Computed values

Q: What does CHGNet 0.3.0 (machine-learned potential) give for GaSb in P4/mmm (in the AlSb lattice)?
A: The lowest optical phonon frequency at Γ (imaginary shown as negative) is 31.42 cm^-1.

In experiments on unstrained SiC (3C, F-43m), the electronic permittivity is 6.38 (298 K). In experiments on unstrained SiC (β (zincblende), F-43m), the refractive index is 2.63 (at 671 nm, lithium light).
Task: estimate the PBEsol result for 3C-SiC in F-43m ((110) in-plane biaxial strain of -3%).
Answer: lowest optical phonon frequency at Γ (imaginary shown as negative) 811.2 cm^-1, relative permittivity εr (electronic contribution, averaged over directions) 6.979 and n∞ (orientational average) 2.642

Q: What does PET-OMat-S (machine-learned potential) give for Ir6GeAs in R-3m?
A: The lowest optical phonon frequency at Γ (imaginary shown as negative) is -35.29 cm^-1.

Q: What does PET-OMat-S+D3(BJ) (machine-learned potential) give for Ga3NSe3 in P-62m?
A: The lowest optical phonon frequency at Γ (imaginary shown as negative) is 16.12 cm^-1.

Q: What does PET-OMat-S (machine-learned potential) give for ordered GeSe0.5Te0.5 in P3m1?
A: The lowest optical phonon frequency at Γ (imaginary shown as negative) is 29.44 cm^-1.

Task: estimate the MACE-MPA-0 (machine-learned potential) result for Sc4In3AlN8 in Pm.
Answer: lowest optical phonon frequency at Γ (imaginary shown as negative) 90.92 cm^-1

Q: What does PBE give for anatase-type ZrO2?
A: The lowest optical phonon frequency at Γ (imaginary shown as negative) is 129.7 cm^-1.

Task: estimate the GFN1-xTB (tight binding) result for ordered Ge0.75Si0.25 in R3m ((11-20) in-plane biaxial strain of -1.2%).
Answer: lowest optical phonon frequency at Γ (imaginary shown as negative) 54.16 cm^-1

Task: estimate the PBEsol result for HfMoN2 in P-6m2.
Answer: lowest optical phonon frequency at Γ (imaginary shown as negative) 115.2 cm^-1

Q: What does PBEsol give for CsCl-type NiGa ((110) in-plane biaxial strain of -1%)?
A: The lowest optical phonon frequency at Γ (imaginary shown as negative) is 208.3 cm^-1.

Q: What does PBEsol give for a sheet of ZrNCl (-0.75% uniaxial strain in its plane, at right angles to a shortest lattice vector)?
A: The lowest optical phonon frequency at Γ (imaginary shown as negative) is 121.2 cm^-1.

Task: estimate the SevenNet-0 (machine-learned potential) result for cubic BaZrO3 in Pm-3m (at 3 GPa).
Answer: lowest optical phonon frequency at Γ (imaginary shown as negative) 92.25 cm^-1